Within a tunnelling model on HSE06 + spin-orbit coupling, the boron dopant replacing silicon at site 2 of atomic plane 3 (coordinated by 4 Si) at the interface between silicon and amorphous Ti$_{0.50}$Si$_{0.50}$, sample 22 is found to have a base-10 logarithm of the contact resistivity in Ω·cm² of -9.31. Within a tunnelling model on HSE06 + spin-orbit coupling, the tin dopant replacing silicon at site 1 of atomic plane 4 (coordinated by 4 Si) at the interface between silicon and amorphous Mo$_{0.33}$Si$_{0.67}$, sample 2 is found to have a base-10 logarithm of the contact resistivity in Ω·cm² of -9.11. the sulfur interstitial at site 3 (3 Ti, 1 Ge and 3 Si neighbours) in an amorphous Ti$_{0.50}$(Si,Ge)0.50 contact layer on Si$_{0.5}$Ge$_{0.5}$ (sample 10) was studied in a tunnelling model on HSE06 + spin-orbit coupling, where its base-10 logarithm of the contact resistivity in Ω·cm² equals -9.01. In in a void of the film (site 1, with 3 Ti and 6 Si as neighbours) at a contact of amorphous Ti0.50Si0.50 on Si, sample 11 was studied in a tunnelling model on r2SCAN (VASP, relaxed, spin orbit: False), where its base-10 logarithm of the contact resistivity in Ω·cm² equals -8.60. Within a tunnelling model on HSE06 + spin-orbit coupling, the C-for-Si substitution at plane 4, site 1 (4-fold coordinated by Si) in wide sample 5 of the a-Ti$_{0.50}$Si$_{0.50}$-on-Si contact is found to have a base-10 logarithm of the contact resistivity in Ω·cm² of -8.96. Ga for Ge in the film (site 6, with 7 Ti, 1 Ge and 1 Si as neighbours) at a contact of amorphous Ti0.50(Si,Ge)0.50 on Si0.5Ge0.5, sample 4 was studied in a tunnelling model on r2SCAN (VASP, relaxed), where its base-10 logarithm of the contact resistivity in Ω·cm² equals -8.98. Within a tunnelling model on HSE06 + spin-orbit coupling, P_Si at the a-Ti$_{0.50}$(Si,Ge)0.50/Si$_{0.5}$Ge$_{0.5}$ contact (sample 1, plane 3, site 1, neighbours: 2 Ge, 2 Si) is found to have a base-10 logarithm of the contact resistivity in Ω·cm² of -9.46. Within a tunnelling model on r2SCAN (VASP, relaxed), the phosphorus dopant replacing silicon at site 1 of atomic plane 4 (coordinated by 4 Si) at the interface between silicon and amorphous Ti$_{0.33}$Si$_{0.67}$, sample 3 is found to have a base-10 logarithm of the contact resistivity in Ω·cm² of -9.54. Within a tunnelling model on r2SCAN (VASP, relaxed), Sb for Si in plane 3 (site 1, with 2 Ge and 2 Si as neighbours) at a contact of amorphous Ti0.50(Si,Ge)0.50 on Si0.5Ge0.5, sample 16 is found to have a base-10 logarithm of the contact resistivity in Ω·cm² of -9.19. the aluminum dopant replacing silicon at site 3 of atomic plane 2 (coordinated by 4 Si) at the interface between silicon and amorphous Ti$_{0.33}$Si$_{0.67}$, sample 1 was studied in a tunnelling model on r2SCAN (VASP, unrelaxed), where its base-10 logarithm of the contact resistivity in Ω·cm² equals -9.23. the antimony dopant replacing silicon at site 1 of atomic plane 2 (coordinated by 4 Si) at the interface between silicon and amorphous Ti$_{0.50}$Si$_{0.50}$, sample 15 was studied in a tunnelling model on HSE06 + spin-orbit coupling, where its base-10 logarithm of the contact resistivity in Ω·cm² equals -9.21. Within a tunnelling model on r2SCAN (VASP, relaxed), Se replacing Si at site 4, coordinated by 4 Ti and 2 Ge, in the amorphous layer of an a-Ti$_{0.50}$(Si,Ge)0.50/Si$_{0.5}$Ge$_{0.5}$ contact (sample 14) is found to have a base-10 logarithm of the contact resistivity in Ω·cm² of -8.89.